F on O's site in amorphous In-Ga-Zn oxide (In:Ga:Zn = 2:1:3), at an O site originally bonded to Ga at 1.89 Å, In at 2.09 Å, In at 2.19 Å
functional: HISS
remark: a learned potential made the glass; not checked against measurements; one site in one model; may include the glass's own relaxation; includes a lasting rearrangement of the glass
transition level below conduction band (+1/-1): -1.29 eV

a free-standing (101) film of 5 cation layers cut from anatase (I41/amd) TiO2, bare
functional: r2SCAN on r2SCAN+rVV10 geometries
remark: not checked against measurements; these methods wrongly put other TiO2 phases below rutile
energy relative to the bulk rutile (P42/mnm) phase: 120.7 meV per cation
energy of the crystal that it was cut from relative to the bulk rutile (P42/mnm) phase: -42.5 meV per cation

BHCl2(ads) on Mo(110)
functional: detailed balance with unit sticking on optB88-vdW//rev-vdW-DF2
remark: the same calculation in rev-vdW-DF2 missed its lab check on binding energies
log10 of the desorption rate constant in s⁻¹ (200 °C): -7.0
log10 of the desorption rate constant in s⁻¹ (300 °C): -2.8
log10 of the desorption rate constant in s⁻¹ (400 °C): 0.1

non-crystalline SiO2, reaction Si-O + HCl → Si-Cl + H-O of one molecule with one Si-O bond, attack on Si bonded to 4 O, cleaving one typical 1.62 Å bond to O that bridges 2 Si at 140°
functional: PBE0-D3(BJ) on r2SCAN+rVV10 geometries
remark: barely checked against measurements; a learned potential made the glass; probably about 0.2 eV too low, to judge by coupled cluster on molecules; the attacked bond doesn't fully break
transition-state energy (relative to the free gas and the empty glass): 1.56 eV
activation barrier (from the molecule's lowest state beside the bond): 2.00 eV

the gas-phase dissociation SnCl2(NH2)2⁻ → SnCl(NH2)2 + Cl⁻
functional: ωB97M-V//ωB97X-D3(BJ)
remark: not checked against measurements
dissociation energy at 0 K: 1.78 eV

polar Pca2₁ phase of HfO2 with 6.25 cat.% Si, (111) thin film, in-plane biaxial strain 0%, one Hf30Si2O64 quasirandom supercell, homogeneous ferroelectric switching along the polar/spacer layer-exchange path
functional: DFT-r2SCAN
remark: the same calculation in r2SCAN+rVV10 missed its lab check; another path to the same state is lower; real films switch at far lower fields
intrinsic coercive field from the path's steepest slope (forward): 5.7 MV/cm
intrinsic coercive field from the path's steepest slope (backward): 5.7 MV/cm

a free-standing (111) film of 8 cation layers cut from monoclinic (P21/c) ZrO2, in-plane lattice relaxed, with areas as cut, bare
functional: r2SCAN+rVV10
remark: not checked against measurements
effective coordination number in cation layer 1 (counted from the surface, mean of both faces): 5.6
effective coordination number in cation layer 2 (counted from the surface, mean of both faces): 6.7
effective coordination number in cation layer 3 (counted from the surface, mean of both faces): 6.7
effective coordination number in cation layer 4 (counted from the surface, mean of both faces): 6.7

reaction TiCp(NH)* → Ti(Cp)* + NH* on N/Ti-terminated TiN(100)
functional: rev-vdW-DF2
remark: this method missed its lab check; the saddle has no imaginary mode on a rigid slab
activation barrier from the adsorbed reactant: 2.50 eV

amorphous InGaZnO4, O atom (bonded to 1 In, 2 Ga and 1 Zn at 1.87 to 2.49 Å), defect-free, quenched sample 3
functional: r2SCAN with semicore states
remark: such values missed their lab check; a learned potential made the glass; the sign means little, as η is near 1
quadrupole coupling C_Q of ¹⁷O: 3.11 MHz

wurtzite GaN (space group No. 186), vacancy–Mn complex (V_Ga–Mn_Ga), total magnetic moment 1 μB for q = +2 and 2 μB for q = +1
functional: HSE06 + one-dimensional multiphonon theory
remark: the spin is unsure; may be a broken-symmetry spin state; the carrier changes its orbital on the way; such values missed their lab check badly, and real capture can be far faster
direct multiphonon capture cross-section at 300 K (hole capture at charge +1): 2e-17 cm²
direct multiphonon capture cross-section at 150 K (hole capture at charge +1): 5.1e-18 cm²
direct multiphonon capture cross-section at 450 K (hole capture at charge +1): 3.4e-17 cm²
direct multiphonon capture coefficient at 300 K (hole capture at charge +1): 2e-10 cm³/s
activation energy of the capture cross-section near 300 K (hole capture at charge +1): 0.04 eV

Si-terminated bare CoSi2(111) surface (outermost trilayer Si-Co-Si), O atom (bonded to S, and to Si of the surface; one of 2 alike) of intact adsorbed SO2, adsorbed at an areal density of 0.91/nm²
functional: r2SCAN ΔSCF on r2SCAN+rVV10 geometries
remark: its lab check passed, but had no case like this
core-level O 1s binding energy (from the Fermi level, calibrated to one measured line): 531.21 eV

Mg-Ti co-doped wurtzite AlN with 25% Mg and 25% Ti on the cation sites, cell and ions relaxed to zero stress, single Al24Mg12Ti12N48 SQS cell
functional: DFT-r2SCAN
remark: the same calculation in r2SCAN+rVV10 missed its lab check
electromechanical coupling kt²: 14.3 %

non-crystalline Si4O5N2, reaction Si-O + H2O → Si-OH + H-O of one molecule with one Si-O bond, one typical bond, r = 1.62 Å, θ(Si–O–Si) = 124°, nearest neighbors of attacked Si: 3 O and 1 N, of leaving O: 2 Si
functional: transition-state theory on r2SCAN+rVV10
remark: not checked against measurements; a learned potential made the glass; may be several orders of magnitude too high; rough, as the saddle's unstable mode wasn't resolved; the attacked bond doesn't fully break; a higher saddle may lie on the way; no tunnelling or back reaction
log10 of the rate constant in s⁻¹ (once the molecule is beside the bond, 25 °C): -19.2
log10 of the rate per bond in s⁻¹ (in equilibrium with the gas at 1 bar, 25 °C): -19.3

P42/nmc tetragonal HfO2:(Sc,F), Sc on 6.25% of cation sites, F on 3.12% of anion sites, cell and ions relaxed to zero stress, single Hf30Sc2O62F2 SQS cell
functional: DFT-r2SCAN
remark: not checked against measurements
mean optical permittivity: 4.65

decomposition step of surface-bound cyclic CH(SiH3)CHCHCHCH to cyclic CH(SiH2)CHCHCHCH plus adsorbed H on Co/Si-terminated CoSi(100)
functional: rev-vdW-DF2
remark: not checked against measurements
reaction energy (each species adsorbed separately): -0.72 eV

Ir(111) with a quarter monolayer of O adsorbed at fcc hollows in a (2×2) pattern, C atom (in C2H5O; bonded to 3 H and C) of reacted Si(OEt)4 (split into C6H15O3Si (on Ir and O) and C2H5O (on Ir)), adsorbed at an areal density of 0.98/nm²
functional: r2SCAN on r2SCAN+rVV10 geometries
remark: other products may be lower
Bader charge of C (ground state): 0.00 e
Bader charge of C (with the core hole, counting its charge): -1.11 e
adsorbate's gain of Bader electrons with the core hole (which overstates the charge transfer): 0.44

the reaction Ni(CO)3* → Ni(CO)2* + CO* on Ni/Si-terminated NiSi(111)
functional: r2SCAN+rVV10//rev-vdW-DF2
remark: this method puts whole depositions too far uphill
reaction energy (each species adsorbed separately): -0.34 eV

Si-O bond breaking by HF + H3O⁺ (aqueous, SiO_xN_y cluster model Si(NHSiH3)2(OH)-OSiH3), 3 extra explicit H2O, [preassociated etchant] = 1 M, associative mechanism
functional: PBE0-D3(BJ)/SMD//B3LYP-D4
remark: this method missed its lab check
Gibbs energy of the third intermediate relative to the separated reactants (adduct, 25 °C): -23.9 kJ/mol
Gibbs energy of the fourth intermediate relative to the separated reactants (adduct, 25 °C): 3.6 kJ/mol
Gibbs energy of the fifth transition state relative to the separated reactants (Si-O breaks, 25 °C): 16.9 kJ/mol
Gibbs energy of the product complex relative to the separated reactants (25 °C): -10.7 kJ/mol

gas-phase dissociation GaMe2(OH2) → GaMe2 + H2O
functional: ωB97M-V//ωB97X-D3(BJ)
remark: not checked against measurements
bond dissociation energy at 0 K: 0.29 eV

RuAl (space group No. 221), randomly distributed O interstitials, c = 11.8/100 per lattice site
functional: DFT-PBEsol
density: 7.70 g/cm³
volume change from the perfect crystal with as many sites (uncertain by 0.5 points or more): 7.8 %

a-Ga-Zn-O (cation ratio Ga:Zn = 5:1), O atom (bonded to 3 Ga; 3.33 Å from the defect) at interstitial H (charge -1; as H on metal; nearest metals Zn at 1.7 Å, Ga at 1.7 Å, Zn at 3.1 Å, Ga at 3.2 Å and Zn at 3.2 Å)
functional: DFT-r2SCAN
remark: such values missed their lab check; a learned potential made the glass; usually not the lowest form at this charge; includes a lasting rearrangement of the glass
quadrupole coupling C_Q of ¹⁷O: 6.18 MHz
field-gradient asymmetry η: 0.74

adsorbed Cu monomer on I-modified Co(0001) (¼ ML I)
functional: transition-state theory on RPBE
remark: not checked against measurements; a lower route may have been missed; the added element's arrangement is assumed; the prefactor is assumed, and may be tenfold off
rate per path of hopping in the easiest direction (25 °C): 4.7e+06 s⁻¹
rate per path of hopping in the easiest direction (100 °C): 1e+08 s⁻¹
rate per path of hopping in the easiest direction (250 °C): 3.5e+09 s⁻¹
rate per path of hopping in the easiest direction (400 °C): 2.7e+10 s⁻¹

gas-phase reaction HfCl3(NEt2) → HfCl3 + NEt2
functional: PBE0-D3(BJ)
remark: not checked against measurements
bond dissociation enthalpy at 298 K: 387.8 kJ/mol
reaction entropy at 298 K and 1 bar: 180 J/(mol K)

SiHCl2* → SiCl2* + H* on the Si-terminated tetragonal WSi2(112) surface
functional: r2SCAN+rVV10//rev-vdW-DF2
remark: the same calculation in rev-vdW-DF2 missed its lab check
activation barrier from the adsorbed reactant: 0.65 eV

F⁻-induced rupture of the Si–Si bond in the model silicon cluster Si(SiH3)(OH)2-SiH3 in water with NH4⁺ present, 3 extra explicit H2O, [preassociated etchant] = 1 M, associative mechanism
functional: B3LYP-D4/C-PCM
remark: this method missed its lab check
Gibbs energy rise at 25 °C (between the two points that set ωB97M-V's barrier): 65.5 kJ/mol

H-passivated Si(100)-2×1 with each dimer atom bonded to one H, reaction Si-H* + BuPO3H2 → Si-O2P(OH)Bu* + H2 (BuPO3H2 = butylphosphonic acid), lateral cell area: 1.18 nm²
functional: r2SCAN+rVV10
H-H distance at the transition state (a bond that the reaction forms): 1.07 Å
O-Si distance at the transition state (a bond that the reaction forms): 1.77 Å
Si-H distance at the transition state (a bond that the reaction breaks): 1.73 Å
O-H distance at the transition state (a bond that the reaction breaks): 1.16 Å
lower bound on the transition state's imaginary frequency: 699 cm-1
zero-point correction to the transition-state energy (relative to the separated reactants): -0.08 eV

Ti–As pair (neutral atoms, isolated), lowest electronic state found, relative to the separated-atom limit
functional: scalar-relativistic MP2
remark: not checked against measurements; less sure, as one determinant describes the pair poorly
interaction energy (1.2 Å apart): 43.72 eV
interaction energy (1.6 Å apart): 6.103 eV
interaction energy (2 Å apart): -0.964 eV

interstitial F in amorphous In-Ga oxide (In:Ga = 1:1), mean over 3 sites with 2 In around the defect's anion, Fermi level at the conduction band minimum, against ½F2
functional: DFT-HSE06
remark: a learned potential made the glass; not checked against measurements
formation energy (charge -1): -3.08 eV

the gas-phase reaction BiH2(OMe) → BiH3 + HCHO
functional: transition-state theory on r2SCAN-D4//PBE0-D3(BJ)
remark: not checked against measurements
log10 of the high-pressure rate constant in s⁻¹ (200 °C): -9.4
log10 of the high-pressure rate constant in s⁻¹ (300 °C): -5.4
log10 of the high-pressure rate constant in s⁻¹ (400 °C): -2.6

an isolated pair of neutral Ag and Tl atoms, lowest electronic state found, spin-unrestricted
functional: scalar-relativistic r2SCAN
expectation value of S² (0.4 Å apart): 0.00
expectation value of S² (0.45 Å apart): 0.00
expectation value of S² (0.5 Å apart): 2.01
expectation value of S² (0.6 Å apart): 2.01
expectation value of S² (0.7 Å apart): 2.01
expectation value of S² (0.8 Å apart): 2.01

substrate-free HfO2 film 6 cation layers thick, cut parallel to the (101) plane of the tetragonal P42/nmc crystal, indexed on a 3.6 × 3.6 × 5.2 Å cell, 1×2 cell, bare, doped with 2 Al for Hf and 1 O vacancy per 89 Å² cell, dopants in the middle layers
functional: r2SCAN+rVV10
remark: not checked against measurements; the doped film is only metastable
solution energy (taking up corundum and giving off monoclinic HfO2): 0.907 eV per Al
magnitude of the change on doping in the vacuum-level step: 0.20 eV

adsorbed Mn cluster of size n = 5 on W(110), best structure from the search, no reaction with the substrate
functional: r2SCAN+rVV10
remark: this method missed its lab check
binding energy per atom against isolated adatoms (positive if bound): 0.23 eV
energy to detach one atom as an isolated adatom: 0.37 eV
binding energy per atom against free atoms (positive if bound): 3.74 eV
energy to split into adsorbed clusters of 3 and 2 atoms: 0.53 eV